{"formula": "ZnInGaO4", "sg": "R3m", "case": "interstitial Cr", "xc": "DFT (r2SCAN)", "shortest Cr–O bond length, q = +3 [Å]": 2.00}